First-principles data

Al [No. 225], (111) cleavage through a layer of substitutional Se on Al sites, Γ_Se = 3.63 nm⁻² (1 per 4 primitive 2D cells), cell charge q = 0, cut between atomic planes spaced by 2.30 Å, post-cleavage state with Se on the geometry-optimized surface; r²SCAN; Bader charge of Se: -1.45 e; shortest Se-Al distance: 2.439 Å; height of Se above the outermost host atom: 1.13 Å
gaseous Ni(EtCp)H, name: (ethylcyclopentadienyl)hydridonickel; ωB97M-V//ωB97X-D3(BJ) (remark: spin-contaminated); C 2p share of the orbital emptied by vertical ionization: 70 %; Ni 3d share of the orbital emptied by vertical ionization: 12 %; H 1s share of the orbital emptied by vertical ionization: 8 %; Ni 4s share of the orbital emptied by vertical ionization: 8 %; root-mean-square radius of the orbital emptied by vertical ionization: 2.0 Å